Computed values

ScGeH (Cmcm)
functional: linear response in r2SCAN
dimensionless e-ph coupling constant: 0.40

Zr2Nb5Zn (P4/mmm)
functional: linear response in PBEsol
dimensionless e-ph coupling constant: 1.00

MgIn2 (Cmmm)
functional: linear response in PBEsol
dimensionless e-ph coupling constant: 0.59

CuBaGe (P-6m2)
functional: linear response in PBEsol
dimensionless e-ph coupling constant: 0.60